Simulation summary

Q: What does r2SCAN+rVV10 give for one Ru atom on a suspended graphene membrane with two adjacent carbon atoms missing (at its adsorption site)?
A: The Bader charge of Ru is 0.76 e, the Hirshfeld moment of Ru is 0.00 μB, the net spin moment is 0 μB and the shortest Ru-C distance is 2.01 Å.

Task: estimate the rev-vdW-DF2 result for CN adsorbed on Mo(321) with an C precoverage of 9.0 nm⁻² (slab area 1.11 × 10⁻¹⁴ cm² per cell) (remark: this method missed its lab check on clean surfaces; the surface itself rearranges; the layer rearranges into a higher form than its reference, and a lower one may exist; the search may have missed a lower arrangement of the layer; may include a further rebuilding of the surface).
Answer: formation energy (against CH4(g), NH3(g) and H2(g)) 1.09 eV and change in adsorption energy from the clean surface (positive if weaker) 0.73 eV

Task: estimate the r2SCAN result for Ga-site Ti in CuAu-ordered Ga₀.₅Al₀.₅As (chemically ordered alloy).
Answer: Bader charge of the Ti atom (defect charge +1) 1.56 e, Bader charge of the Ti atom (defect charge 0) 1.46 e and Bader charge of the Ti atom (defect charge -1) 1.28 e

Task: estimate the r2SCAN-D4//ωB97X-D3(BJ) result for the gas-phase dissociative electron attachment e⁻ + Ta(O)Me → TaMe + O⁻ (remark: not checked against measurements).
Answer: thermochemical threshold energy at 0 K 6.90 eV

Q: What does rev-vdW-DF2 give for the surface reaction COOH(a) → CO(a) + OH(a) over Ni-terminated Ni₂Si(100) (δ phase, axes b < a < c) (remark: this method missed its lab check)?
A: The activation barrier from the adsorbed reactant is 0.25 eV.

Task: estimate the r2SCAN+rVV10 result for a free-standing (010) film of 6 cation layers cut from polar orthorhombic (Pca21) ZrO2 (polar axis c, with 1 × (O added as a peroxide) on each face per 27 Å² cell) (remark: not checked against measurements).
Answer: spacing between cation layers 1 and 2 (counted from the surface, mean of both faces) 2.560 Å, spacing between cation layers 2 and 3 (counted from the surface, mean of both faces) 2.697 Å and spacing between cation layers 3 and 4 (counted from the surface, mean of both faces) 2.366 Å

Q: What does HSE06 give for Ca on Al's site in alpha-Al2O3 [R-3c] (net spin 3 μB at charge +2 and 2 μB at charge +1) (remark: the spin is unsure)?
A: The mass-weighted displacement ΔQ between the charge states (+2/+1) is 1.68 amu^½ Å and the largest displacement of an atom between the charge states (+2/+1) is 0.17 Å.

Task: estimate the PBEsol on HSE06 geometries result for a Zr interstitial in silicon-I (charge 0, spin 1, about C3v symmetry, nucleus: Zr with 10 Si at 2.48 to 2.83 Å, part of the defect and with the most spin) (remark: the ground state is unsure; not fully relaxed).
Answer: net spin on the atom (in its Voronoi cell) 0.356 electrons

Task: estimate the RPBE on r2SCAN geometries result for an Ir atom dissolved interstitially in amorphous Ta₅₀N₃₂O₁₈ (optimized from starting points in the largest free-volume pockets, avg. over sites) (remark: not checked against measurements; a learned potential made the glass; the glass settled further at some sites).
Answer: solution energy (against bulk Ir) 1.07 eV

Task: estimate the optB88-vdW//rev-vdW-DF2 result for CH₃CCHC* → CH₂CCHC* + H* on Ru(101̄1) (remark: the same calculation in rev-vdW-DF2 missed its lab check).
Answer: activation barrier from the adsorbed reactant 0.49 eV

Q: What does r2SCAN+rVV10 give for the reaction O-H* + Hf(MeCp)2Me(OMe) → O-Hf(MeCp)2(OMe)* + CH4 (Hf(MeCp)2Me(OMe) = methoxo(methyl)bis(methylcyclopentadienyl)hafnium) at a full inhibitor layer of butylphosphonic acid (bound by BuPO3H2 + OH* → PC4H10O3* + H2O; 3.4 per nm²) on amorphous SiO₂ film surface with an areal OH density of 4.1/nm² (1.45 nm² of surface per supercell) (remark: not checked against measurements; from a constrained structure, not a true saddle; one patch of a glass that a learned potential made; the slab has a lower form)?
A: The transition-state energy (relative to the separated reactants) is 3.72 eV, the activation barrier (from the adsorbed state) is 4.73 eV and the shift of the transition-state energy by the inhibitor (inhibited less uninhibited surface, each at its best site) is 4.45 eV.

Task: estimate the rev-vdW-DF2 result for Cl in place of one Sc atom 4.8 Å below the Sc-terminated ScSi(010) surface (axes c < a < b, Cl relaxes off the site) (remark: metastable, as a structure with a displaced host atom lies over 1 eV lower).
Answer: height of Cl above the clean surface's top atoms -3.80 Å, displacement of Cl from the lattice site 1.02 Å, distance from Cl to the nearest Si 2.35 Å, distance from Cl to the nearest Sc 2.84 Å, Bader charge of Cl -0.83 e and largest displacement of a host atom 0.62 Å

Task: estimate the LAK + Landauer transport result for the Σ27 (552)[1-10] symmetric tilt grain boundary in CsCl-type IrAl (remark: the same calculation in r2SCAN missed its lab check on pure metals' clean boundaries; a lower structure may exist; may not be converged).
Answer: specific resistance 18.2 fΩ m², mean electron reflection probability 83.7 % and Landauer conductance per area 0.04589 ×10¹⁵ S/m²

Task: estimate the ωB97M-V//ωB97X-D3(BJ) result for the gas-phase dissociative ionization e⁻ + PMe2(iPr) → PMe(iPr) + CH3⁺ + 2 e⁻ (remark: not checked against measurements).
Answer: thermochemical threshold energy at 0 K 12.92 eV

Q: What does HSE06 ΔSCF on r2SCAN geometries give for an O atom (neighbours Ga at 1.91 Å (which has 4 O), Zn at 1.95 Å (4 O), In at 2.17 Å (5 O)) in amorphous InGaZnO4 of low density (5.24 g/cm³) (defect-free, quenched sample 1) (remark: not checked against measurements; a learned potential made the glass)?
A: The core-level O 1s binding-energy shift (relative to its element's mean in the defect-free film) is 0.35 eV.

Q: What does RPBE//rev-vdW-DF2 give for the reaction BH2N(C(CH3)(NCH(CH3)2))(CH(CH3)2)* → iPr-amd* + BH2* on Cu(111) (iPr-amd: N,N'-diisopropylacetamidinate)?
A: The energy of the transition state relative to the gas-phase reactant is 2.32 eV.